Computed values

Within B2GP-PLYP-D3(BJ)//ωB97X-D3(BJ), gaseous TiF4(C2H4) (name: (ethylene)tetrafluorotitanium) (remark: not checked against measurements) is found to have a vertical IP of 11.21 eV, an AIE (cation is a loosely bound fragment complex) of 10.08 eV, a vertical electron affinity of 0.54 eV, an adiabatic electron affinity (anion is a weakly bound complex of fragments) of 1.63 eV and a VDE of the anionic complex of weakly interacting fragments of 2.72 eV. Within DFT-HSE06, O vacancy decorated with 2 H atoms near the amorphous Al2O3/amorphous InGaZnO4 interface (a-Al2O3 side of interface 2, d = 1.4 Å) (remark: one site in one model; a nearby site is lower; a lower state of another sort isn't counted; a lower structure may be missing; not checked against measurements) is found to have a binding energy relative to 2 separated H interstitials 5.2 Å deep in amorphous Al2O3 (positive for binding), with the Fermi level at the a-InGaZnO4 CBM of 0.08 eV. Within r2SCAN+rVV10, In,Ta-codoped polar orthorhombic ZrO2 (Pca2₁) with 6.25% In and 6.25% Ta on the cation sites (σ = 0, Zr28In2Ta2O64 SQS (one configuration), lowest path found for P reversal of 32 f.u., no constraint on the path) is found to have a V/N_cation at the transition state of 33.92 Å^3 and a calculated band gap (at the transition state) of 4.34 eV. A Zn atom (bonded to 4 O; 2.98 Å from the defect) at interstitial H (charge +1; as a hydroxyl; nearest metals Ga at 2.4 Å, Zn at 2.5 Å, Zn at 2.7 Å, Zn at 2.8 Å and Ga at 3.0 Å) in am-InGaZnO4 was studied in DFT-r2SCAN (remark: not checked against measurements; a learned potential made the glass; without the cell's charged background, about 0.2 eV higher per unit of positive charge; with the core hole its sign may differ), where its Zn 1s binding energy shift without final-state effects, relative to the Zn average in the defect-free film equals 0.15 eV and its initial-state Zn 1s core-level shift (CLS) from the same atom's binding energy in the pristine structure equals 0.04 eV. Within HSE06//r2SCAN+rVV10, the removal of one surface atom as SiF4(g) on F-terminated α-cristobalite SiO2(101) surface (4.9 F/nm²) after adsorption of 3.7 HF molecules per nm² (1.63 nm^2 surface supercell) (remark: not checked against measurements; a rebuilt layer, which a real surface needn't reach; an upper bound) is found to have an energy cost of removal at the easiest site found, with any ligands abstracted from the surface of 1.72 eV. Within r2SCAN+rVV10, tricarbonyl(trimethylenemethane)ruthenium adsorbed on a full inhibitor layer of acetylacetone (enol) (bound by Hacac + OH* → C5H7O2* + H2O; 2.0 per nm²) on amorphous TiO2 with 4.1 OH per nm² (1.46 nm² cell) (remark: one patch of a glass that a learned potential made) is found to have a d(C_ads–H_surf), shortest of 2.51 Å, a precursor Ru height above the top non-hydrogen atom of the undisturbed layer of -0.3 Å and a net molecular charge in the adsorbed state (Bader partitioning) of -0.01 e. the (CH3)3CNH2 adsorbate on Ru(0001) was studied in RPBE//rev-vdW-DF2 (remark: the same calculation in rev-vdW-DF2 missed its lab check), where its ΔE_ads (negative for stable adsorption) equals -0.30 eV and its formation energy (gas-phase references: CH4, NH3, H2) equals 3.02 eV. Within harmonic transition-state theory on rev-vdW-DF2, the reaction CoCl2* + H* → CoCl* + HCl* on Si-terminated CoSi2(111) (remark: this method missed its lab check on barriers; the saddle is only one stage's, and another may be higher; DFT didn't follow the whole path) is found to have a common logarithm of the rate constant of the forward reaction in s⁻¹ per site, at 200 °C and unit coverages of 2.2, a common logarithm of the rate constant of the forward reaction in s⁻¹ per site, at 300 °C and unit coverages of 4.3, a common logarithm of the rate constant of the forward reaction in s⁻¹ per site, at 400 °C and unit coverages of 5.7 and a log10 of the reverse reaction rate per site in s⁻¹ at unit coverages and 300 °C of 11.7.